formula & space group & case & theory & remark & result \\
\hline
ordered Mg$_{0.25}$Cd$_{0.75}$B$_{2}$ & P6/mmm, no. 191 & - & DFT (LDA) & - & density of states N(E) averaged over approximately E$_{F}$ ± 0.4 eV 0.229 states/eV per atom \\
In$_{4}$AlPAs$_{4}$ & Imm2, no. 44 & - & HISS & - & V/N 26.2 Å3/atom \\
Ge$_{2}$BiInTe$_{5}$ & Cm, no. 8 & - & DFT-r2SCAN & - & wavenumber of the lowest-lying optical phonon at the Brillouin zone centre (negative if imaginary) -63.78 1/cm \\
Be$_{2}$Zn$_{3}$S$_{2}$Te$_{3}$ & R3m, no. 160 & - & DFT-HSE06 & - & enthalpy of formation -0.62 eV atom⁻¹ \\
TiNi2 & Fd-3m & - & DFT (LDA) & - & density of states N(E) averaged over approximately E$_{F}$ ± 0.2 eV 1.330 states/eV per atom \\
Mg$_{2}$PdGa$_{3}$ & Pmm2, no. 25 & - & PET-OMat-S (machine-learned potential) & - & bulk modulus K 65 GPa \\
Y$_{2}$SnS & R$\bar{3}$m, no. 166 & - & DFT-PBEsol & without LO-TO splitting & highest Γ-point phonon frequency 320 1/cm \\
β-zirconium monosilicide & Cmcm, no. 63 & biaxially strained by +2% in the (010) plane & HISS & doubtful & Fermi velocity averaged over the Fermi surface 5.084 10⁵ m/s \\
Zr$_{3}$Ag$_{2}$AuAl$_{3}$ & P$\bar{6}$2m, no. 189 & - & DFT-PBEsol & without LO-TO splitting & highest Γ-point phonon frequency 280 1/cm \\
Cu2ZnHfSe4 & I-4 & - & PET-OMAD-S (machine-learned potential) & - & second-order elastic constant C$_{44}$ 20.81 GPa; Poisson's ratio (Hill) 0.391; polycrystalline longitudinal sound velocity 3.740 km s⁻¹; speed of sound (shear waves, polycrystal) 1.585 km s⁻¹; Θ$_{D}$ (elastic) 189.3 K \\
Naples yellow & C2/m, no. 12 & - & DFT-PBEsol & - & wavenumber of the lowest-lying optical phonon at the Brillouin zone centre (negative if imaginary) 52.19 1/cm; direction-averaged optical dielectric constant 5.112; directionally averaged long-wavelength refractive index 2.261 \\
Cd$_{2}$HgMnS$_{4}$ & R3m, no. 160 & - & DFT-PBEsol & not the ground state & enthalpy of formation -0.47 eV atom⁻¹ \\
Pd$_{2}$ZnAl & P4/mmm, no. 123 & - & DFT-HSE06 & - & V/N 14.2 Å3/atom \\
NbIrIn & P$\bar{6}$2m, no. 189 & - & MS2 & - & density of states N(E) averaged over approximately E$_{F}$ ± 0.2 eV 0.406 states/eV per atom \\
MgCd$_{5}$ & P$\bar{6}$2m, no. 189 & - & r2SCAN+D3(BJ) & - & V/N 20.7 Å3/atom \\
GaAl$_{2}$P$_{3}$ & Imm2, no. 44 & - & PET-OMAD-S (machine-learned potential) & - & bulk modulus K 81 GPa \\